DFT results

With vdW-DF-C09, we obtain for the (11-20) surface of AuCrO2 in R-3m (6.1 Å film) an ionization potential of 4.4 eV.